formula; theory; remark; thermodynamic threshold (T = 0 K) [eV]
gas-phase dissociative ionization e⁻ + SbCl3(SMe2) → SbCl2(SMe2)⁺ + Cl + 2 e⁻; CCSD(T)//ωB97X-D3(BJ); not checked against measurements; 9.74